Computed values

With DFT (PBEsol), we obtain for GeHg2P4Sn [I-4] a lowest ω_opt(Γ) (< 0 if imaginary) of 37.81 1/cm.